{"formula": "rhombohedral Sr₄Ag₂Zn", "sg": "R-3m", "xc": "r²SCAN", "interband ε2 at 3 eV": 5.2, "interband ε2 at 5 eV": 2.9}
{"formula": "K3Tl3PbO8", "sg": "R-3m", "xc": "r²SCAN", "mean Bader effective charge QB of K [e]": 0.84, "mean Bader effective charge QB of Tl [e]": 1.54, "mean Bader effective charge QB of Pb [e]": 2.01, "mean Bader effective charge QB of O [e]": -1.14}
{"formula": "rhombohedral Ba₂La₂NiTe₂O₁₂", "sg": "R-3", "xc": "HSE", "maximum magnitude of the atomic-sphere moment μ(Ni) [μB]": 1.73}
{"formula": "Zr9Zn4O3", "sg": "P63/mmc", "xc": "r²SCAN", "number of electrons in occupied 4d states per Zr atom": 3.1, "Zr 4d-band center vs. EF (occupied states) [eV]": -1.86, "number of electrons in occupied 3d states per Zn atom": 9.9, "Zn 3d-band center vs. EF (occupied states) [eV]": -7.16, "number of electrons in occupied 2p states per O atom": 4.8, "O 2p-band center vs. EF (occupied states) [eV]": -7.24}
{"formula": "Y2CuGa3", "sg": "Pmm2", "xc": "r²SCAN", "stiffness coefficient c11 [GPa]": 89.2, "stiffness coefficient c12 [GPa]": 61.0, "stiffness coefficient c13 [GPa]": 56.1, "stiffness coefficient c22 [GPa]": 181, "stiffness coefficient c23 [GPa]": 48.1, "stiffness coefficient c33 [GPa]": 189}
{"formula": "V2NiPt6", "sg": "Fmmm", "xc": "r²SCAN", "density of states at the Fermi energy [per eV per atom]": 0.67}
{"formula": "monoclinic CuTiF₆", "sg": "C2/c", "xc": "r²SCAN", "valence-band separation Ev1 − Ev2 within the VBM spin channel [eV]": 0.80}
{"formula": "AgSn4", "sg": "P4/nbm", "xc": "r²SCAN", "L* value": 90, "CIE a*": 1, "b*": 2, "chroma in the CIE L*a*b* colour space": 3}
{"formula": "monoclinic FePtCu", "sg": "P2₁/m", "xc": "r²SCAN", "average volume per atom [Å³/atom]": 13.2}
{"formula": "rhombohedral ordered HfSb₀.₅As₀.₅", "sg": "R3m", "xc": "r²SCAN", "stiffness coefficient c11 [GPa]": 182, "stiffness coefficient c12 [GPa]": 69.1, "stiffness coefficient c13 [GPa]": 96.9, "stiffness coefficient c33 [GPa]": 195, "stiffness coefficient c44 [GPa]": 100, "stiffness coefficient c14 [GPa]": -20.3}
{"formula": "orthorhombic ZnPd₂PtO₆", "sg": "Cmmm", "xc": "r²SCAN", "interband ε2 at 3 eV": 9.8, "interband ε2 at 5 eV": 4.4}
{"formula": "triclinic Ca₂Zn₇F₁₈", "sg": "P-1", "xc": "r2SCAN shifted to the HSE06 gap", "zero-frequency electronic refractive index": 1.49, "ε∞": 2.23, "RI at 589 nm": 1.50, "birefringence in the long-wavelength limit": 0.010, "refractive-index anisotropy at 589 nm": 0.010, "Abbe coefficient": 90}
{"formula": "Sr2MgHfS5", "sg": "Cmc21", "xc": "r2SCAN shifted to the HSE06 gap", "calculated energy difference ΔE (absorption onset minus band gap) [eV]": 0.36, "direct absorption onset at α = 10 μm⁻¹ [eV]": 3.82, "absorption coefficient at 589 nm from direct transitions [per μm]": 0.00, "ideal solar cell efficiency for a 0.5 μm thick absorber with direct absorption only [%]": 8.4}
{"formula": "monoclinic LaY₃Ti₄O₁₂", "sg": "Pm", "xc": "r2SCAN+U", "total magnetic moment per atom [Bohr magnetons per atom]": 0.20}
{"formula": "tetragonal YFeBN", "sg": "P4/nmm", "xc": "r²SCAN", "remark": "metallic, and in good metals electrons carry most of the heat", "bulk modulus divided by modulus of rigidity": 1.68, "compressional wave velocity [km/s]": 7.06, "sound velocity vT (shear mode) [km/s]": 4.07, "average sound velocity [km/s]": 4.52, "TD [K]": 595, "minimum lattice thermal conductivity κ_min [W/mK]": 1.7}
{"formula": "trigonal La₃PdGa₅O₁₄", "sg": "P321", "xc": "HSE", "calculated electronic band gap [eV]": 3.61}